compound & symmetry & case & theory & remark & result \\
\hline
amorphous In-Ga oxide (In:Ga = 1:5) & - & Ga atom (bonded to 4 O at 1.83 to 1.92 Å), defect-free, quenched sample 4 & r²SCAN & such values missed their lab check; a learned potential made the glass & gallium-71 quadrupolar coupling C_Q 27.0 MHz; EFG tensor asymmetry 0.43 \\
germanium & - & point defect Mn$_{i}$, at the measured lattice, charge +1, spin 2, about C3v symmetry, nucleus: Ge with 4 Ge at 2.43 to 2.53 Å and 1 Mn at 2.88 Å, 2.88 Å from the atom with the most spin, mean of 3 alike & DD-PBE0 on HSE06 geometries & - & spin-up minus spin-down electron count in the atom's Voronoi cell -0.014 electrons \\
sinoite (disilicon dinitride oxide) & - & point defect F$_{O}$, net spin 0 μB at charge +1 and 1 μB at charge 0 & DD-r2SCAN & one charge is never the lowest (negative U); from an extrapolated curve; such values missed their lab check & energy released on relaxing charge state 0 from the equilibrium geometry of charge state +1 to its own 3.29 eV \\
low quartz (silica) & - & point defect Cr$_{Si}$ & DD-RSH-CAM & - & shortest Cr–O separation, defect charge -4 2.01 angstrom; off-center distance of the Cr dopant, charge state -4 0.75 angstrom \\
gas-phase proton-transfer reaction SiF$_3$CH$_3$ + HF → SiF$_4$ + CH$_4$ & - & - & ωB97M-V//ωB97X-D3(BJ) & - & enthalpy of reaction at 298 K -125.2 kJ/mol; free enthalpy of reaction Δ$_r$G at 100 °C and 1 bar -118.3 kJ/mol; free enthalpy of reaction Δ$_r$G at 200 °C and 1 bar -116.2 kJ/mol; free enthalpy of reaction Δ$_r$G at 300 °C and 1 bar -113.8 kJ/mol; free enthalpy of reaction Δ$_r$G at 400 °C and 1 bar -111.3 kJ/mol \\
MgO & Fm-3m & Na on Mg's site next to Na on Mg's site, in its lowest form at each charge & HSE06 & the supercell may bias an open shell's anisotropy; not checked against measurements & variation in defect formation energy with Fermi level at the top of the valence band, charge state -1, isotropic volume change of -1.5% 179 meV; variation in defect formation energy with Fermi level at the top of the valence band, charge state -1, isotropic volume change of +1.5% -179 meV; strain-induced change in formation energy of the defect in charge state -1 with the Fermi level at the valence band maximum, most favourable orientation, (001) biaxial strain of -2% 259 meV; strain-induced change in formation energy of the defect in charge state -1 with the Fermi level at the valence band maximum, most favourable orientation, (001) biaxial strain of +2% -359 meV; formation energy at -1% strain under [110] uniaxial stress relative to the unstrained crystal, charge state -1, energetically most favourable orientation, Fermi level at the valence band maximum 12 meV; formation energy at +1% strain under [110] uniaxial stress relative to the unstrained crystal, charge state -1, energetically most favourable orientation, Fermi level at the valence band maximum -141 meV \\
(1$\bar{1}$00) GaN capped with SiO$_2$ & - & Si atom (bonded to 1 H at 1.44 Å and 3 O at 1.58 to 1.63 Å; bonded to the added H; 1.9 Å into the amorphous SiO2 from the interface) at an N vacancy with added 2 H (charge +1; 0.3 Å into the amorphous SiO2 from the interface) in a stack & r2SCAN ΔSCF on HSE06 geometries & atoms' shifts narrowly missed their lab check; one small model of the interface; atoms move off their sites; a lower structure may be missing; the frozen core made Si's shifts 12% too large in test molecules & Si 2p core-level shift relative to the same atom in the defect-free structure 0.40 eV \\
the aqueous cleavage of the Si-Sb bond of SiH2(OH)-SbH2 (a cluster model of antimony-doped silicon) by water (helped by NH3) & - & 3 further explicit waters, etchant at 1 mol/L, associative path & ωB97M-V/SMD//B3LYP-D4 & this method missed its lab check & effective activation Gibbs energy at 25 °C (maximum rise above the lowest preceding minimum, reactants included) 54.7 kJ/mol; log10 of the per-bond transition state theory rate in s⁻¹ at 25 °C in 1 M etchant 3.2; log10 k$_{Eyring}$ (second order, per bond, k in L mol⁻¹ s⁻¹, dilute limit, 25 °C) 3.2 \\